Computed values

We ran r²SCAN on cubic ScHfMo4 (F-43m, no. 216) and found that its lattice parameter a is 7.555 Å, its ρ is 9.354 g/cm3, its nearest-neighbor distance averaged over all atoms is 2.822 Å, its shortest Sc–neighbor distance in the first coordination shell is 3.132 Å and its largest Sc–ligand distance in the first coordination shell is 3.271 Å.

We ran GGA-PBEsol on monoclinic Ca3HfZr2Bi6 (C2/m, no. 12) and found that its ΔHf is -0.57 eV atom⁻¹.

When tetragonal Rb2PdH2 (I4/mmm, no. 139) is calculated with r²SCAN, the calculated bandgap energy is 1.35 eV.

When tetragonal HfPd6Cd (P4/mmm, no. 123) is calculated with HSE06, the DOS near EF (about ±0.2 eV) is 0.321 states/eV per atom.

We ran RPA@r2SCAN on YGaF6 (Fm-3m) and found that its ΔHf is -3.57 eV atom⁻¹.

When TiGeO4 (I-4m2) is calculated with GGA-PBEsol, the lowest zone-center optical phonon frequency (negative if imaginary) is 187.9 cm-1.

When monoclinic Ta2NbN3 (Cm, no. 8) is calculated with r2SCAN+SOC, the ΔHf is -1.33 eV atom⁻¹.

When tetragonal BaPd2Ag4 (I4/mmm, no. 139) is calculated with SOGGA, the lowest zone-center optical phonon frequency (negative if imaginary) is 68.52 cm-1.

We ran HSE06 on monoclinic Cs2SrMg2S4 (C2/m, no. 12) (+0.8% isotropic strain within the (001) plane) and found that its calculated direct band gap is 3.720 eV, its strain-induced change in total energy is 0.742 meV per atom and its mean biaxial stress (tension positive) is 0.489 GPa.

When tetragonal Rh2Pd3 (I4/mmm, no. 139) is calculated with PET-OMat-S (machine-learned potential), the Hill shear modulus is 72.17 GPa, the VRH Young's modulus is 191.8 GPa, the C11 is 291.7 GPa, the C12 is 113.8 GPa, the C13 is 158.0 GPa and the C33 is 237.4 GPa.

When tetragonal POBr (P4/nmm, no. 129) is calculated with rev-vdW-DF2, the lowest zone-center optical phonon frequency (negative if imaginary) is -344.0 cm-1.

We ran r2SCAN+rVV10 on rhombohedral LaNiZnAl (R3m, no. 160) and found that its DOS near EF (about ±0.2 eV) is 0.768 states/eV per atom, its ⟨vF⟩ is 3.199 10⁵ m/s, its isotropically averaged Drude plasma energy is 3.924 eV, its intraband plasma frequency ωp (E ∥ ab) is 4.302 eV, its intraband plasma frequency ωp (E ∥ c) is 3.030 eV and its mean ρ0 × λ over crystal directions is 14.45 10⁻¹⁶ Ω m².

When trigonal Al3AsSb2 (P3m1, no. 156) is calculated with GGA-PBEsol, the average electron effective mass is 0.10 mₑ.

We ran r2SCAN+D3(BJ)-ATM on rhombohedral BeCdZn2S4 (R3m, no. 160) (remark: doubtful: it includes the strain energy of another functional's geometry) and found that its ΔHf is -0.97 eV atom⁻¹.

We ran r²SCAN on orthorhombic ScIn2AlN4 (Amm2, no. 38) (remark: without LO-TO splitting) and found that its highest phonon wavenumber at q = 0 (without LO–TO splitting) is 656 cm-1.

We ran r²SCAN on tetragonal Au3SbSe4 (I-42m, no. 121) and found that its ΔHf is 0.03 eV atom⁻¹.